Calculations on the loss of Cl⁻ from SbH2Cl on gas-phase electron attachment to leave neutral SbH2 with B2GP-PLYP-D3(BJ)//ωB97X-D3(BJ) (remark: not checked against measurements) yield a thermodynamic energy threshold E_thr at 0 K of -0.35 eV.
Calculations on aniline adsorbed on bare α-MoO3(010) (coverage 0.77 per nm², intact) with r2SCAN+rVV10 (remark: the gap nearly closes, so it's sensitive to the cell and method) yield an adsorption energy, defined as E(adsorbate/surface) − E(surface) − E(free adsorbate) of -0.76 eV.
With PBEsol ΔSCF on r2SCAN+rVV10 geometries, we obtain for a C atom (bonded to 2 H, N and C) of intact adsorbed BuNH2 on monoclinic HfO2(-111) hydroxylated to 2.3 bridged and 2.3 terminal OH groups/nm² (coverage 0.76 per nm²) (remark: its lab check passed, but had no case like this) a C 1s core-electron binding energy (CEBE) from the adsorbate-free substrate's vacuum level on a scale anchored to one measured line of 291.01 eV.
Calculations on strontium-doped ZrO2 in the polar Pca2_1 phase, Sr on 3.12% of cation sites with compensating V_O on 1.56% of O sites ((001) film at 0% biaxial strain, one quasi-random Zr31SrO63 cell) with r2SCAN+rVV10 yield a Q_Bader(Sr), mean of 1.59 e, a Q_Bader(Zr), mean of 2.69 e and a Q_Bader(O), mean of -1.35 e.
Calculations on an Ir-on-Si substitution in beta-Si3N4 (net spin 0 μB at charge -3 and 1 μB at charge -4) with HSE06 (remark: an unsure charge correction; such values missed their lab check) yield a ΔE_rel at q = -3, initial geometry q = -4 of 1.16 eV, an electron–phonon coupling strength (Huang–Rhys factor) in charge state -3, from the geometry of charge state -4 of 38, an effective vibrational quantum ħΩ at charge -3 along the generalized coordinate Q between charge states -3 and -4 of 26 meV, a ΔE_rel at q = -4, initial geometry q = -3 of 1.11 eV, an electron–phonon coupling strength (Huang–Rhys factor) in charge state -4, from the geometry of charge state -3 of 35 and an effective vibrational quantum ħΩ at charge -4 along the generalized coordinate Q between charge states -3 and -4 of 27 meV.
Calculations on Fe on Si's site in NiSi [Pnma] (rich limits set by the pure elements or spontaneous vacancies, ignoring other compounds) with optB86b-vdW on r2SCAN geometries (remark: not checked against measurements) yield a heat of solution of bulk iron at the Ni-rich limit of 0.76 eV and a heat of solution of bulk iron at the Si-rich limit of 1.74 eV.
Calculations on the reaction HF + InCl2(NH2)(H2O) → NH3 + InFCl2(H2O) in aqueous solution (undissociated molecules at 1 mol/L in pure water, no explicit solvent) with PBE0-D3(BJ)/SMD//B3LYP-D4 (remark: checked against only a few measurements; the continuum hydrates HF too weakly) yield a Gibbs free energy change for the reaction at 25 °C of 12.6 kJ mol⁻¹.
With r²SCAN, we obtain for an In atom (bonded to 5 O and 1 H; to 6 O without the defect; 2.10 Å from the defect) at an O vacancy holding two H (charge +2; as one H on metal and a hydroxyl; the missing O was bonded to 4 In; nearest metals In at 2.1 Å, In at 2.5 Å, In at 2.8 Å, In at 2.9 Å and In at 3.5 Å) in a-In2O3 (remark: such values missed their lab check, which had only other elements; a learned potential made the glass) a ¹¹⁵In nuclear quadrupole coupling constant (C_Q) of -196 MHz and an EFG tensor asymmetry of 0.74.
Calculations on gaseous MoHCl2 (name: dichlorohydridomolybdenum) with ωB97M-V without VV10//ωB97X-D3(BJ) (remark: not checked against measurements) yield a mean static electronic polarisability of 10.8 Å^3.
With PBEsol ΔSCF on r2SCAN geometries, we obtain for the complex formed by a missing Mg atom and interstitial H in MgO (magnesium oxide) [Fm-3m] (charge -1, atom: O with 5 Mg at 1.99 to 2.05 Å, 2.2 Å from the defect) (remark: such values missed their lab check) an O 1s BE shift vs. pristine crystal of -1.10 eV.
With CCSD(T)//ωB97X-D3(BJ), we obtain for gaseous Se(SH) (name: (sulfanyl)selenium) (remark: not checked against measurements; a ground state's spin is unsure) an adiabatic ionization potential of 9.10 eV.
With r2SCAN+rVV10, we obtain for the reaction Si-OH + HCl → Si-Cl + H2O of one molecule with one Si-OH bond in amorphous SiO2 (OH/Si = 1/6, modeled as Si36O75H6) (at one 1.61 Å bond picked for a low transition state, with the attacked Si bonded to 4 O, and the leaving O to 1 H and 1 Si at an angle of 125° to the bond, in the product) (remark: the glass is a bond-switching model) an attacked-Si Bader charge of 3.21 e and a net atomic charge of the molecule's Cl from Bader analysis of -0.76 e.
Calculations on phenol adsorbed on bare Cu(111) (coverage 1.14 per nm², intact) with r2SCAN+rVV10 yield a net Bader charge of the adsorbate of 0.01 e and a work function change upon adsorption of -0.91 eV.
Calculations on gaseous Ta(iPr)F4 (name: tetrafluoro(isopropyl)tantalum) with ωB97M-V//ωB97X-D3(BJ) (remark: not checked against measurements) yield a VIE of 10.47 eV, an adiabatic ionization potential of 8.99 eV, an electron affinity (vertical) of 0.38 eV, an adiabatic electron affinity EA_ad of 0.98 eV and a vertical detachment energy of the anion of 1.93 eV.
With LC-ωPBE-D3(BJ)/SMD//B3LYP-D4, we obtain for the aqueous cleavage of the Si-N bond of Si(OH)3-NHSiF3 (a cluster model of silicon nitride) by HF with H3O⁺ (3 further explicit waters, etchant at 1 mol/L, its parts already together, associative path) (remark: this method missed its lab check) a Gibbs free energy of TS4 (Si–N cleavage and H transfer) relative to the separated reactants at 25 °C of 29.7 kJ mol⁻¹ and a Gibbs free energy change from the separated reactants to the product complex at 25 °C of -19.1 kJ mol⁻¹.
Calculations on the reaction AlH3(N(CH3)3)* → AlH2(N(CH3)3)* + H* on Al-terminated θ-CuAl2(001) with RPBE//rev-vdW-DF2 yield a forward activation barrier from the adsorbed reactant of 0.66 eV and an E_TS − E(gas-phase reactant) of -0.39 eV.
With HSE06, we obtain for the complex formed by a Mg-on-Al substitution and interstitial H in α-Al2O3 [R-3c] (charge +1, spin 1/2, about C1 symmetry, nucleus: Al with 6 O at 1.85 to 1.95 Å, 1.92 Å from the atom with the most spin) (remark: this charge is never the stable one; the isotropic part lacks core polarization) a ²⁷Al Fermi contact coupling A_iso of -16.6 MHz and an axial part b of the aluminum-27 hyperfine interaction (A∥ = A_iso + 2b) of 1.05 MHz.
Calculations on an O atom (bonded to 1 In, 1 Ga and 2 Zn; 3.02 Å from the defect) at an O vacancy holding one H (charge -1; as H on metal; the missing O was bonded to 1 In and 2 Ga; nearest metals Ga at 1.6 Å, In at 1.6 Å, Ga at 2.2 Å, In at 3.1 Å and Ga at 3.6 Å) in non-crystalline InGaZnO4 formed by cooling at 3 kelvin per picosecond with HSE06 on r2SCAN geometries (remark: such values missed their lab check; a learned potential made the glass; metals trap two of the electrons, and in HSE06 such forms are almost never as stable as charge +1) yield a C_Q(¹⁷O) of 3.59 MHz.
Calculations on wurtzite AlN with B on 16.7% of the cation sites and Lu on 16.7% of the cation sites (stress-free, one quasi-random Al32B8Lu8N48 cell) with r2SCAN+rVV10 yield an average Born effective charge of N perpendicular to the c axis of -2.64 e and a mean c-axis Born effective charge of N of -2.79 e.
With RPBE, we obtain for Cu-segregated Mo(110)/TiN(001) coincidence interface (one solute atom per 0.84 nm², matched at 12:10 surface cells, rotated by 26.2°, TiN strained by -1.9% and -4.1%) (remark: not checked against measurements; an idealized interface, with no sites tried inside the TiN) a segregation energy at the most stable site, relative to a substitutional site in bulk Mo (negative = favorable segregation) of -1.07 eV.
With r²SCAN, we obtain for intermetallic NiAl [Pm-3m] (under a constant hydrostatic tension of 2 GPa, in tension along [111], other stresses relaxed, stress and strain counted from the hydrostatic state) a true tensile stress σ at ε = 1% of 2.91 GPa, a true tensile stress σ at ε = 2.5% of 6.83 GPa, a true tensile stress σ at ε = 5% of 12.3 GPa, a true tensile stress σ at ε = 7.5% of 16.5 GPa and a true tensile stress σ at ε = 10% of 19.6 GPa.
Calculations on an In atom (bonded to 5 O; 3.22 Å from the defect) at an O vacancy (charge +2; the missing O was bonded to 3 In and 1 Ga; nearest metals In at 2.0 Å, In at 2.4 Å, In at 2.7 Å, Ga at 2.9 Å and In at 3.2 Å) in amorphous In-Ga-Zn oxide (In:Ga:Zn = 4:2:3) with LAK on r2SCAN geometries (remark: such values missed their lab check, which had only other elements; a learned potential made the glass) yield a ¹¹⁵In nuclear quadrupole coupling constant (C_Q) of -209 MHz.
With r2SCAN-D4/SMD//B3LYP-D4, we obtain for the aqueous cleavage of the Ga-O bond of Ga(OH)2(H2O)-OSi(OH)3 (a cluster model of a silicate of Ga) by F⁻ (3 further explicit waters, etchant at 1 mol/L, a path on which the metal first binds the new group) (remark: this method missed its lab check; includes the metal's uptake of water; the metal may hold too few waters; forms with a further bridge, which can be much lower, were left out) a ΔG of the reactant complex vs. separated reactants (25 °C) of -24.3 kJ mol⁻¹, a G(TS1) − G(separated reactants) for Ga–F formation at 25 °C of -1.4 kJ mol⁻¹, a G(first intermediate) − G(separated reactants) at 25 °C (intermediate with the bond intact and a new non-water group on the metal) of -40.5 kJ mol⁻¹, a G(TS2, 2 H transfers) − G(separated reactants) at 25 °C of 0.7 kJ mol⁻¹, a G_rel of intermediate 2 after coordination of a new non-water ligand to the metal and before bond cleavage (25 °C, reference: separated reactants) of -17.3 kJ mol⁻¹ and a ΔG(separated reactants → Ga-O cleavage TS3) at 25 °C of -14.3 kJ mol⁻¹.
Calculations on CH2CHC(O)CHCCC* + O* -> CH2CC(O)CHCCC* + OH* on Ir (211) with harmonic transition-state theory on rev-vdW-DF2 (remark: this method missed its lab check on barriers; the barrier may be far too high, as the path may not begin at the reactant's lowest pose) yield a lg(k_f/s⁻¹) at 200 °C, site-normalised, unit coverages of -8.3, a lg(k_f/s⁻¹) at 300 °C, site-normalised, unit coverages of -4.3, a lg(k_f/s⁻¹) at 400 °C, site-normalised, unit coverages of -1.6 and a 300 °C reverse rate constant per site at unit coverages, log10(k/s⁻¹) of -2.1.